DFT results

An O atom (bonded to 1 Ga and 3 Zn; 2.75 Å from the defect) at an O vacancy (charge +2; the missing O was bonded to 2 Ga and 1 Zn; nearest metals Zn at 1.6 Å, Ga at 2.2 Å, Ga at 2.6 Å, Zn at 3.2 Å and Ga at 3.3 Å) in amorphous Ga-Zn oxide (Ga:Zn = 1:1) was studied in r²SCAN (remark: such values missed their lab check; a learned potential made the glass; includes a lasting rearrangement of the glass), where its NQCC C_Q for ¹⁷O equals 1.42 MHz and its EFG asymmetry parameter η equals 0.14. Within LC-ωPBE-D3(BJ)/SMD//B3LYP-D4, the aqueous cleavage of the Si-N bond of SiF3-N(SiH3)2 (a cluster model of silicon nitride) by H3PO4 (no further explicit waters, etchant at 1 mol/L, associative path) (remark: this method missed its lab check; the change with temperature is unreliable; ωB97M-V's Si-N barriers are far below those from measured etch rates) is found to have a per-bond log10 TST rate (rate in s⁻¹) for 1 M etchant at T = 80 °C of 6.2 and a per-bond log10 TST rate (rate in s⁻¹) for 1 M etchant at T = 160 °C of 5.7. Within r²SCAN, an O atom (bonded to 2 In and 1 Ga; 3.41 Å from the defect) at an O vacancy holding one H (charge +1; as H on metal; the missing O was bonded to 4 In; nearest metals In at 2.0 Å, In at 2.5 Å, In at 2.6 Å, In at 3.4 Å and In at 4.2 Å) in amorphous In-Ga-Zn oxide (In:Ga:Zn = 10:1:1) (remark: such values missed their lab check; a learned potential made the glass) is found to have a NQCC C_Q for ¹⁷O of 5.07 MHz and an EFG asymmetry parameter η of 0.62. Within rev-vdW-DF2, CH2CH2OH adsorbed on Mo(110) precovered with 1.1 PhMe per nm² (slab cell with a surface area of 1.75 nm²) is found to have a net atoms-in-molecules (AIM) charge of the adsorbate of -0.52 e, a Δφ on adsorption of -0.34 eV and a largest harmonic frequency of the adsorbed species of 3569 cm⁻¹.